First-principles data

In4MgN8Si2Zn in No. 38 by HSEsol (remark: doubtful: it includes the strain energy of another functional's geometry) -> formation energy referenced to the I-42m phases of MgIn2SiN4 and ZnIn2SiN4 0.669 meV atom⁻¹